Formula & Symmetry & System & Method & Result \\
\hline
NiAs-type aluminium phosphide & - & - & GGA-PBEsol & density of states within about 0.4 eV of the Fermi energy 0.200 states/eV per atom; G$_{Hill}$ 49.77 GPa; Young's modulus (Voigt–Reuss–Hill average) 129.8 GPa; c$_{11}$ 177.6 GPa; c$_{12}$ 72.95 GPa; c$_{13}$ 75.63 GPa \\
Ir2Rh4Al3Ga3 & Pmmm & 1 + 1 superlattice & GGA-PBEsol & density of states within about 0.4 eV of the Fermi energy 0.368 states/eV per atom; G$_{Hill}$ 88.10 GPa; Young's modulus (Voigt–Reuss–Hill average) 233.8 GPa; Poisson's ratio (Voigt–Reuss–Hill average) 0.327; aggregate compressional wave velocity V$_{P}$ 5.514 km s⁻¹; transverse sound velocity v$_{t}$ of the polycrystalline aggregate 2.797 km s⁻¹ \\
hcp copper & P6$_{3}$/mmc & - & HSE & density of states within about 0.4 eV of the Fermi energy 0.234 states/eV per atom \\
LaCuAuGa2 & I-4m2 & - & DFT-LDA & density of states within about 0.4 eV of the Fermi energy 0.600 states/eV per atom \\
V$_{2}$SiGeO$_{4}$ & R$\bar{3}$m & (2+2) SL & r²SCAN & density of states within about 0.4 eV of the Fermi energy 0.533 states/eV per atom; spin polarization near the Fermi level 80.89 %; largest single-site spin moment (m$_{max}$) 2.090 Bohr magnetons \\
Ti$_{3}$Zr$_{3}$CN$_{2}$ & P$\bar{3}$1m & (2+2) SL & GGA-PBEsol & density of states within about 0.4 eV of the Fermi energy 0.839 states/eV per atom; spin polarization near the Fermi level -1.38 %; largest single-site spin moment (m$_{max}$) 0.063 Bohr magnetons \\
molybdenum diarsenide & Cmc2$_{1}$ & - & r²SCAN+D3(BJ) & density of states within about 0.4 eV of the Fermi energy 0.221 states/eV per atom \\
LaCuHgAu & C2/m & 2 + 2 superlattice & HISS & density of states within about 0.4 eV of the Fermi energy 0.483 states/eV per atom \\
WZrSe$_{4}$ & R3m & (2+2) SL & rVV10 & density of states within about 0.4 eV of the Fermi energy 0.284 states/eV per atom; G$_{Hill}$ 21.55 GPa; Young's modulus (Voigt–Reuss–Hill average) 55.60 GPa; c$_{11}$ 126.6 GPa; c$_{12}$ 50.97 GPa; c$_{13}$ 12.87 GPa \\
SnTeSe & P$\bar{3}$m1 & (2+2) SL & rev-vdW-DF2 & density of states within about 0.4 eV of the Fermi energy 0.598 states/eV per atom \\
ZrCo$_{2}$Ge$_{2}$ & I4/mmm & - & GGA-PBEsol & density of states within about 0.4 eV of the Fermi energy 0.702 states/eV per atom \\
MnTa$_{4}$P & P4/mcc & - & optB86b-vdW & density of states within about 0.4 eV of the Fermi energy 0.949 states/eV per atom \\